The (110) surface of MnCoAlSi (F-43m) (4.0 Å film) was studied in DFT-PBEsol (remark: doubtful), where its surface energy per unit area equals 2.38 J/m^2.
The (110) face of 3C-SiC (F-43m) (10.8 Å film, hydrogen-capped) was studied in HSE06@PBE, where its calculated electronic band gap equals 2.76 eV. Experiment gives bulk SiC (β (cubic, 3C), F-43m) a band gap of 2.3 eV.